| formula | space group | system | functional | result |
|---|---|---|---|---|
| Nb$_{10}$C$_{7}$ | C2/m, #12 | (110) surface, 9.7 Å thick | GAM | calculated band-gap energy 0.0 eV |
| Al$_{4}$In$_{3}$ScN$_{8}$ | P3m1, #156 | - | PBEsol | formation enthalpy -0.9 eV atom⁻¹ |